Simulation summary

Within MACE-MPA-0 (machine-learned potential), NiAs-type IrSn ((112̄0) plane strained biaxially by +1%) is found to have a lowest q = 0 optical phonon frequency ν_opt (minus sign if imaginary) of 92.59 cm^-1.